Calculated properties

compound, space group, system, functional, remark, electron band mass [m0]
ceria (CeO2), -, -, revPBE, doubtful, 3.43
Al3AsSb2, P3m1, -, PBE+D3, -, 0.10
Mg3 S1 Se2, I-4m2, -, GGA-PBEsol, -, 0.21
CsSnClIBr, P4/mmm, 1 + 1 superlattice, r²SCAN, -, 0.10
La1 O3 Sc1, P63/mmc, -, LDA, -, 1.01
Cd2 Mg1 Te4 Zn1, I-4, 1/1 superlattice, GLLB-SC, -, 0.13
Hg1 Mg2 Pb1 Se4, P3m1, 1/1 superlattice, GGA-PBE, -, 0.14
CdHgZn2S2Se2, P3m1, 3 + 3 superlattice, GGA-PBEsol, -, 0.07
Li2 Nb1 O7 Sr1 Ta1, I4mm, 1/1 superlattice, GGA-PBEsol, -, 0.43
Al1 As1 Ga1 P1, Pmm2, 1/1 superlattice, GGA-PBE, -, 0.31
ZnGeAsP, P-4, 2 + 2 superlattice, r²SCAN, doubtful, 0.09
Bi1 O6 Pb1 Sr1 Ta1, Cm, 1/1 superlattice, r²SCAN, -, 0.85